compound; space group; case; functional; remark; result
Ba2PdGe; -; (11-20) film, approximately 9 Å thick, indexed in the unit cell of the ordered structure; GAM; -; density of electronic states g(E) within roughly 0.2 eV on either side of the Fermi level 0.891 states/eV per atom
Pt2Au; P-3m1; (0001) surface, 13.9 Å film; rVV10+SOC; -; surface energy 1.7 J/m²
In3GaPSb3; R3m; (11-20) surface, 11.1 Å film; hybrid DFT (HSE06); -; computed band gap 1.2 eV
Hf6CN2; P-31m; -; hybrid DFT (HSE06); -; density of electronic states g(E) within roughly 0.2 eV on either side of the Fermi level 0.622 states/eV per atom
3R-AgGaO2; -; Cr-for-Ga substitution, 14.3% Cr doping; hybrid DFT (HSE06); -; "lattice parameter along the a axis 3.004 Å; unit-cell parameter c 18.55 Å; mean distance between the dopant and its 6 nearest neighbours 2.000 Å; ΔV/V (per-atom volumes) 0.062 %"
Cd2HgS2Se; Cmc21; (1 0 0) facet, 12.6 Å slab; DFT (LDA); -; ionisation energy 5.8 eV
In2BAs3; P3m1; Ga substituting for In (site 4 of 4), 1 in 16; DFT-PBEsol; -; substitutional energy -0.5 eV
rhombohedral CdSnO3; -; Br-for-O substitution, 1 of 24 replaced; SevenNet-0+D3(BJ) (machine-learned potential); -; substitutional energy 2.8 eV
ordered GaP0.125As0.875; I-42m; Pb-for-Ga substitution (next to 3 As and 1 P), 1 of 16 replaced; hybrid DFT (HSE06); doubtful; substitutional energy 2.2 eV
Mn4AlSnC2; P-6m2; -; DFT (r2SCAN); not the ground state; net magnetization 1.3 μ_B/atom
YNpSb2; P4/mmm; Nb-for-Np substitution, 1 of 8 replaced; MACE-MPA-0 (machine-learned potential); -; substitutional energy 1.0 eV
Y2IrPd3Ga4; P-4m2; Si substituting for Ga (site 2 of 3), 1 in 12; BLYP; -; density of electronic states g(E) within roughly 0.4 eV on either side of the Fermi level 0.550 states/eV per atom